- amorphous gallium zinc oxide with an atomic Ga:Zn ratio of 5:1, O atom (bonded to 3 Ga; 3.09 Å from the defect) at an O vacancy (charge 0; the missing O was bonded to 2 Ga and 1 Zn; nearest metals Ga at 1.6 Å, Ga at 1.6 Å, Zn at 2.3 Å, Ga at 2.9 Å and Ga at 3.2 Å): DFT-r2SCAN (remark: not checked against measurements; a learned potential made the glass; with the core hole its sign may differ) O 1s binding energy shift without final-state effects, relative to the O average in the defect-free film -0.68 eV, initial-state ΔBE(O 1s) vs. the same atom without the defect -0.37 eV
- amorphous indium gallium oxide with an atomic In:Ga ratio of 1:2, O atom (bonded to 1 In and 2 Ga; 1.95 Å from the defect) at interstitial H (charge -1; as a hydroxyl; nearest metals Ga at 2.5 Å, In at 2.7 Å, Ga at 2.8 Å, Ga at 3.0 Å and In at 3.1 Å): DFT-r2SCAN (remark: not checked against measurements; a learned potential made the glass; metals trap two of the electrons, and in HSE06 such forms are almost never as stable as charge +1; without the cell's charged background, about 0.2 eV higher per unit of positive charge; with the core hole its sign may differ) O 1s binding energy shift without final-state effects, relative to the O average in the defect-free film 0.13 eV, initial-state ΔBE(O 1s) vs. the same atom without the defect -0.29 eV
- a-InGaZnO4 (cooling rate 270 K/ps), O atom (bonded to 1 In, 1 Ga and 2 Zn; 3.99 Å from the defect) at an O vacancy (charge +2; the missing O was bonded to 1 In, 1 Ga and 1 Zn; nearest metals Zn at 1.9 Å, In at 2.2 Å, Zn at 2.5 Å, Ga at 3.1 Å and Zn at 3.4 Å): DFT-r2SCAN (remark: not checked against measurements; a learned potential made the glass; includes a lasting rearrangement of the glass; without the cell's charged background, about 0.2 eV higher per unit of positive charge; with the core hole its sign may differ) O 1s binding energy shift without final-state effects, relative to the O average in the defect-free film 0.26 eV, initial-state ΔBE(O 1s) vs. the same atom without the defect 0.37 eV
- amorphous indium gallium oxide with an atomic In:Ga ratio of 3:1, O atom (neighbours Ga at 1.93 Å (which has 5 O), In at 2.12 Å (6 O), In at 2.16 Å (6 O), In at 2.33 Å (5 O); 2.7 Å from the defect) at an O vacancy holding one H (charge +1; as H on metal; the missing O was bonded to 3 In and 1 Ga; nearest metals In at 2.1 Å, Ga at 2.2 Å, In at 2.2 Å, In at 2.5 Å and In at 3.4 Å): DFT-r2SCAN (remark: not checked against measurements; a learned potential made the glass; without the cell's charged background, about 0.2 eV higher per unit of positive charge; with the core hole its sign may differ) O 1s binding energy shift without final-state effects, relative to the O average in the defect-free film 0.24 eV, initial-state ΔBE(O 1s) vs. the same atom without the defect 0.45 eV
- amorphous Ga2O3, O atom (bonded to 3 Ga; 2.77 Å from the defect) (the higher in shift of 2 such) at interstitial H (charge -1; as H on metal; nearest metals Ga at 1.6 Å, Ga at 2.5 Å, Ga at 3.0 Å, Ga at 3.2 Å and Ga at 3.3 Å): DFT-r2SCAN (remark: not checked against measurements; a learned potential made the glass; usually not the lowest form at this charge; includes a lasting rearrangement of the glass; without the cell's charged background, about 0.2 eV higher per unit of positive charge; with the core hole its sign may differ) O 1s binding energy shift without final-state effects, relative to the O average in the defect-free film 0.97 eV, initial-state ΔBE(O 1s) vs. the same atom without the defect 0.51 eV
- amorphous In-Zn oxide (In:Zn = 5:1), O atom (bonded to 3 In; 2.52 Å from the defect) at interstitial H (charge -1; as H on metal; nearest metals In at 1.7 Å, In at 1.8 Å, In at 2.7 Å, Zn at 3.4 Å and Zn at 3.6 Å): DFT-r2SCAN (remark: not checked against measurements; a learned potential made the glass; usually not the lowest form at this charge; without the cell's charged background, about 0.2 eV higher per unit of positive charge; with the core hole its sign may differ) O 1s binding energy shift without final-state effects, relative to the O average in the defect-free film -0.09 eV, initial-state ΔBE(O 1s) vs. the same atom without the defect 0.04 eV
- amorphous indium zinc oxide with an atomic In:Zn ratio of 1:1, O atom (bonded to 3 In; to 4 In without the defect; 2.16 Å from the defect) at an O vacancy holding one H (charge +1; as H on metal; the missing O was bonded to 3 In; nearest metals In at 1.9 Å, In at 2.3 Å, In at 2.6 Å, Zn at 3.3 Å and Zn at 3.3 Å): DFT-r2SCAN (remark: not checked against measurements; a learned potential made the glass; includes a lasting rearrangement of the glass; without the cell's charged background, about 0.2 eV higher per unit of positive charge; with the core hole its sign may differ) O 1s binding energy shift without final-state effects, relative to the O average in the defect-free film -0.10 eV, initial-state ΔBE(O 1s) vs. the same atom without the defect -0.08 eV
- amorphous In-Ga-Zn oxide (In:Ga:Zn = 1:1:2), O atom (bonded to 1 In and 3 Zn; to 1 In and 2 Zn without the defect; 3.88 Å from the defect) at an O vacancy (charge +2; the missing O was bonded to 1 In and 2 Zn; nearest metals Zn at 2.0 Å, Zn at 2.4 Å, In at 2.7 Å, Ga at 3.1 Å and Ga at 3.5 Å): DFT-r2SCAN (remark: not checked against measurements; a learned potential made the glass; without the cell's charged background, about 0.2 eV higher per unit of positive charge; with the core hole its sign may differ) O 1s binding energy shift without final-state effects, relative to the O average in the defect-free film 0.15 eV, initial-state ΔBE(O 1s) vs. the same atom without the defect 0.40 eV
- amorphous Ga-Zn oxide (Ga:Zn = 1:2), O atom (bonded to 4 Zn; 3.65 Å from the defect) at an O vacancy (charge +2; the missing O was bonded to 4 Zn; nearest metals Zn at 1.9 Å, Zn at 2.1 Å, Zn at 2.4 Å, Zn at 3.0 Å and Zn at 3.3 Å): DFT-r2SCAN (remark: not checked against measurements; a learned potential made the glass; without the cell's charged background, about 0.2 eV higher per unit of positive charge; with the core hole its sign may differ) O 1s binding energy shift without final-state effects, relative to the O average in the defect-free film 0.47 eV, initial-state ΔBE(O 1s) vs. the same atom without the defect -0.04 eV
- amorphous indium gallium oxide with an atomic In:Ga ratio of 2:1, O atom (bonded to 2 In and 2 Ga; 2.64 Å from the defect) at an O vacancy holding one H (charge +1; as H on metal; the missing O was bonded to 2 In and 2 Ga; nearest metals Ga at 2.0 Å, In at 2.0 Å, In at 2.2 Å, Ga at 2.5 Å and Ga at 3.7 Å): DFT-r2SCAN (remark: not checked against measurements; a learned potential made the glass; without the cell's charged background, about 0.2 eV higher per unit of positive charge; with the core hole its sign may differ) O 1s binding energy shift without final-state effects, relative to the O average in the defect-free film 0.23 eV, initial-state ΔBE(O 1s) vs. the same atom without the defect 0.30 eV
- amorphous gallium zinc oxide with an atomic Ga:Zn ratio of 2:1, O atom (bonded to 2 Ga and 1 Zn; 2.55 Å from the defect) at an O vacancy with one H 2.3 Å away (charge -1; as H on metal; the missing O was bonded to 2 Ga and 1 Zn; the metals nearest to the vacant site are Zn at 1.2 Å, Ga at 1.7 Å, Ga at 2.5 Å, Ga at 3.0 Å and Ga at 3.1 Å): DFT-r2SCAN (remark: not checked against measurements; a learned potential made the glass; metals trap two of the electrons; without the cell's charged background, about 0.2 eV higher per unit of positive charge; with the core hole its sign may differ) O 1s binding energy shift without final-state effects, relative to the O average in the defect-free film 0.23 eV, initial-state ΔBE(O 1s) vs. the same atom without the defect -0.05 eV
- amorphous In-Ga-Zn oxide (In:Ga:Zn = 1:4:1), O atom (neighbours Ga at 1.81 Å (which has 4 O), Zn at 1.98 Å (4 O), In at 2.08 Å (5 O)), defect-free, quenched sample 4: DFT-r2SCAN (remark: not checked against measurements; a learned potential made the glass) O 1s binding energy shift without final-state effects, relative to the O average in the defect-free film -0.09 eV
- amorphous InGaZnO_x (In/Ga/Zn molar ratio 1/3/2), O atom (bonded to 2 Ga and 2 Zn; 2.26 Å from the defect) at an O vacancy holding two H (charge 0; as two H on metals; the missing O was bonded to 2 Ga and 2 Zn; nearest metals Zn at 1.9 Å, Ga at 2.0 Å, Ga at 2.1 Å, Zn at 2.4 Å and Zn at 3.4 Å): DFT-r2SCAN (remark: not checked against measurements; a learned potential made the glass; with the core hole its sign may differ) O 1s binding energy shift without final-state effects, relative to the O average in the defect-free film 0.43 eV, initial-state ΔBE(O 1s) vs. the same atom without the defect 0.20 eV
- amorphous InGaZnO_x (In/Ga/Zn molar ratio 2/3/1), O atom (bonded to 3 In and 1 Ga; to 2 In and 1 Ga without the defect; 3.55 Å from the defect) at interstitial H (charge -1; as a hydroxyl; nearest metals Ga at 2.3 Å, In at 2.8 Å, In at 2.8 Å, In at 2.9 Å and Ga at 2.9 Å): DFT-r2SCAN (remark: not checked against measurements; a learned potential made the glass; metals trap two of the electrons, and in HSE06 such forms are almost never as stable as charge +1; includes a lasting rearrangement of the glass; without the cell's charged background, about 0.2 eV higher per unit of positive charge; with the core hole its sign may differ) O 1s binding energy shift without final-state effects, relative to the O average in the defect-free film 0.23 eV, initial-state ΔBE(O 1s) vs. the same atom without the defect 0.41 eV
- amorphous indium zinc oxide with an atomic In:Zn ratio of 1:2, O atom (bonded to 4 Zn; 3.05 Å from the defect) at an O vacancy with two H 4.1 and 4.2 Å away (charge 0; as two H on metals; the missing O was bonded to 4 In; the metals nearest to the vacant site are In at 2.3 Å, In at 2.6 Å, In at 2.6 Å, In at 2.8 Å and Zn at 3.0 Å): DFT-r2SCAN (remark: not checked against measurements; a learned potential made the glass; with the core hole its sign may differ) O 1s binding energy shift without final-state effects, relative to the O average in the defect-free film -0.15 eV, initial-state ΔBE(O 1s) vs. the same atom without the defect -0.33 eV
- amorphous InGaZnO_x (In/Ga/Zn molar ratio 1/1/4), O atom (bonded to 1 In and 2 Zn; 3.01 Å from the defect) at an O vacancy holding one H (charge +1; as H on metal; the missing O was bonded to 1 In, 1 Ga and 2 Zn; nearest metals Ga at 1.8 Å, Zn at 2.0 Å, In at 2.5 Å, Zn at 2.6 Å and Ga at 3.2 Å): DFT-r2SCAN (remark: not checked against measurements; a learned potential made the glass; without the cell's charged background, about 0.2 eV higher per unit of positive charge; with the core hole its sign may differ) O 1s binding energy shift without final-state effects, relative to the O average in the defect-free film 0.03 eV, initial-state ΔBE(O 1s) vs. the same atom without the defect 0.16 eV
- amorphous indium zinc oxide with an atomic In:Zn ratio of 1:5, O atom (bonded to 1 In and 3 Zn; 2.94 Å from the defect) at an O vacancy holding one H (charge +1; as H on metal; the missing O was bonded to 4 Zn; nearest metals Zn at 1.9 Å, Zn at 2.0 Å, Zn at 2.1 Å, Zn at 3.1 Å and Zn at 3.1 Å): DFT-r2SCAN (remark: not checked against measurements; a learned potential made the glass; without the cell's charged background, about 0.2 eV higher per unit of positive charge; with the core hole its sign may differ) O 1s binding energy shift without final-state effects, relative to the O average in the defect-free film 0.36 eV, initial-state ΔBE(O 1s) vs. the same atom without the defect -0.03 eV
- amorphous In-Ga-Zn oxide (In:Ga:Zn = 3:1:1), O atom (bonded to 2 In, 1 Ga and 1 Zn; 2.55 Å from the defect) at an O vacancy with one H 2.9 Å away (charge -1; as H on metal; the missing O was bonded to 2 In, 1 Ga and 1 Zn; the metals nearest to the vacant site are Ga at 1.4 Å, In at 2.0 Å, In at 2.2 Å, Zn at 2.4 Å and Ga at 3.2 Å): DFT-r2SCAN (remark: not checked against measurements; a learned potential made the glass; the structure isn't a minimum in HSE06; it may ionize in a larger cell; metals trap two of the electrons, and in HSE06 such forms are almost never as stable as charge +1; without the cell's charged background, about 0.2 eV higher per unit of positive charge; with the core hole its sign may differ) O 1s binding energy shift without final-state effects, relative to the O average in the defect-free film 0.30 eV, initial-state ΔBE(O 1s) vs. the same atom without the defect 0.01 eV
- amorphous InGaZnO_x (In/Ga/Zn molar ratio 5/1/6), O atom (bonded to 2 In and 1 Zn; 3.65 Å from the defect) at an O vacancy holding one H (charge +1; as H on metal; the missing O was bonded to 3 In and 1 Zn; nearest metals Zn at 2.0 Å, In at 2.3 Å, In at 2.4 Å, In at 2.8 Å and In at 2.8 Å): DFT-r2SCAN (remark: not checked against measurements; a learned potential made the glass; without the cell's charged background, about 0.2 eV higher per unit of positive charge; with the core hole its sign may differ) O 1s binding energy shift without final-state effects, relative to the O average in the defect-free film -0.26 eV, initial-state ΔBE(O 1s) vs. the same atom without the defect 0.04 eV
- amorphous In-Ga oxide (In:Ga = 1:5), O atom (bonded to 3 Ga; 2.71 Å from the defect) at interstitial H (charge -1; as H on metal; nearest metals Ga at 1.6 Å, In at 2.1 Å, Ga at 3.0 Å, Ga at 3.0 Å and Ga at 3.3 Å): DFT-r2SCAN (remark: not checked against measurements; a learned potential made the glass; usually not the lowest form at this charge; without the cell's charged background, about 0.2 eV higher per unit of positive charge; with the core hole its sign may differ) O 1s binding energy shift without final-state effects, relative to the O average in the defect-free film -0.53 eV, initial-state ΔBE(O 1s) vs. the same atom without the defect 0.01 eV
- amorphous In2O3, O atom (bonded to 4 In; 2.78 Å from the defect) at an O vacancy (charge +2; the missing O was bonded to 4 In; nearest metals In at 2.1 Å, In at 2.3 Å, In at 2.6 Å, In at 2.7 Å and In at 3.3 Å): DFT-r2SCAN (remark: not checked against measurements; a learned potential made the glass; without the cell's charged background, about 0.2 eV higher per unit of positive charge; with the core hole its sign may differ) O 1s binding energy shift without final-state effects, relative to the O average in the defect-free film 0.29 eV, initial-state ΔBE(O 1s) vs. the same atom without the defect 0.43 eV
- amorphous In-Ga-Zn oxide (In:Ga:Zn = 2:1:2), O atom (bonded to 2 In and 2 Zn; 3.82 Å from the defect) at an O vacancy (charge +2; the missing O was bonded to 2 In, 1 Ga and 1 Zn; nearest metals Ga at 1.6 Å, Zn at 1.9 Å, In at 2.5 Å, In at 2.7 Å and In at 3.3 Å): DFT-r2SCAN (remark: not checked against measurements; a learned potential made the glass; includes a lasting rearrangement of the glass; without the cell's charged background, about 0.2 eV higher per unit of positive charge; with the core hole its sign may differ) O 1s binding energy shift without final-state effects, relative to the O average in the defect-free film -0.21 eV, initial-state ΔBE(O 1s) vs. the same atom without the defect 0.05 eV
- amorphous indium gallium oxide with an atomic In:Ga ratio of 1:1, O atom (bonded to 3 In; 2.45 Å from the defect) at an O vacancy (charge +2; the missing O was bonded to 3 In and 1 Ga; nearest metals In at 2.4 Å, In at 2.4 Å, Ga at 2.5 Å, In at 2.6 Å and Ga at 3.1 Å): DFT-r2SCAN (remark: not checked against measurements; a learned potential made the glass; includes a lasting rearrangement of the glass; without the cell's charged background, about 0.2 eV higher per unit of positive charge; with the core hole its sign may differ) O 1s binding energy shift without final-state effects, relative to the O average in the defect-free film -0.03 eV, initial-state ΔBE(O 1s) vs. the same atom without the defect 0.46 eV
- amorphous gallium zinc oxide with an atomic Ga:Zn ratio of 1:1, O atom (bonded to 1 Ga and 3 Zn; to 4 Zn without the defect; 2.40 Å from the defect) at an O vacancy (charge +2; the missing O was bonded to 2 Ga and 2 Zn; nearest metals Ga at 1.9 Å, Zn at 2.2 Å, Zn at 2.3 Å, Ga at 3.3 Å and Zn at 3.6 Å): DFT-r2SCAN (remark: not checked against measurements; a learned potential made the glass; includes a lasting rearrangement of the glass; without the cell's charged background, about 0.2 eV higher per unit of positive charge; with the core hole its sign may differ) O 1s binding energy shift without final-state effects, relative to the O average in the defect-free film 0.48 eV, initial-state ΔBE(O 1s) vs. the same atom without the defect 0.73 eV
- amorphous indium zinc oxide with an atomic In:Zn ratio of 1:3, O atom (bonded to 3 In and 1 Zn; 2.50 Å from the defect) at an O vacancy holding two H (charge +2; as one H on metal and a hydroxyl; the missing O was bonded to 1 In and 3 Zn; nearest metals In at 1.9 Å, Zn at 2.2 Å, Zn at 2.2 Å, Zn at 2.3 Å and In at 3.3 Å): DFT-r2SCAN (remark: not checked against measurements; a learned potential made the glass; without the cell's charged background, about 0.2 eV higher per unit of positive charge; with the core hole its sign may differ) O 1s binding energy shift without final-state effects, relative to the O average in the defect-free film 0.23 eV, initial-state ΔBE(O 1s) vs. the same atom without the defect 0.30 eV
- amorphous InGaZnO_x (In/Ga/Zn molar ratio 3/1/2), O atom (bonded to 2 In, 1 Ga and 1 Zn; 3.68 Å from the defect) at interstitial H (charge +1; as a hydroxyl; nearest metals Zn at 2.3 Å, Zn at 2.5 Å, Zn at 2.8 Å, Ga at 3.1 Å and Zn at 3.1 Å): DFT-r2SCAN (remark: not checked against measurements; a learned potential made the glass; without the cell's charged background, about 0.2 eV higher per unit of positive charge; with the core hole its sign may differ) O 1s binding energy shift without final-state effects, relative to the O average in the defect-free film 0.14 eV, initial-state ΔBE(O 1s) vs. the same atom without the defect 0.04 eV
- amorphous InGaZnO_x (In/Ga/Zn molar ratio 2/1/3), O atom (bonded to 2 In and 1 Ga; 2.85 Å from the defect) at interstitial H (charge -1; as a hydroxyl; nearest metals Zn at 2.4 Å, Zn at 2.5 Å, Ga at 2.5 Å, In at 2.8 Å and Ga at 3.0 Å): DFT-r2SCAN (remark: not checked against measurements; a learned potential made the glass; metals trap two of the electrons, and in HSE06 such forms are almost never as stable as charge +1; includes a lasting rearrangement of the glass; without the cell's charged background, about 0.2 eV higher per unit of positive charge; with the core hole its sign may differ) O 1s binding energy shift without final-state effects, relative to the O average in the defect-free film -0.80 eV, initial-state ΔBE(O 1s) vs. the same atom without the defect -0.07 eV
- amorphous gallium zinc oxide with an atomic Ga:Zn ratio of 1:5, O atom (bonded to 1 Ga and 3 Zn; 3.76 Å from the defect) at interstitial H (charge -1; as a hydroxyl; nearest metals Zn at 2.4 Å, Zn at 2.4 Å, Zn at 2.5 Å, Ga at 2.6 Å and Zn at 2.8 Å): DFT-r2SCAN (remark: not checked against measurements; a learned potential made the glass; metals trap two of the electrons, and in HSE06 such forms are almost never as stable as charge +1; without the cell's charged background, about 0.2 eV higher per unit of positive charge; with the core hole its sign may differ) O 1s binding energy shift without final-state effects, relative to the O average in the defect-free film 0.33 eV, initial-state ΔBE(O 1s) vs. the same atom without the defect -0.19 eV
- amorphous indium zinc oxide with an atomic In:Zn ratio of 2:1, O atom (bonded to 3 In and 1 Zn; to 2 In and 2 Zn without the defect; 2.67 Å from the defect) at interstitial H (charge -1; as H on metal; nearest metals Zn at 1.6 Å, Zn at 2.2 Å, Zn at 2.7 Å, In at 2.8 Å and Zn at 3.0 Å): DFT-r2SCAN (remark: not checked against measurements; a learned potential made the glass; usually not the lowest form at this charge; includes a lasting rearrangement of the glass; without the cell's charged background, about 0.2 eV higher per unit of positive charge; with the core hole its sign may differ) O 1s binding energy shift without final-state effects, relative to the O average in the defect-free film -0.14 eV, initial-state ΔBE(O 1s) vs. the same atom without the defect -0.26 eV